Computed values

PZT 50/50 (Pb2ZrTiO6) (space group I4mm) | PBE (remark: doubtful) | cell volume per atom: 14.1 A^3/atom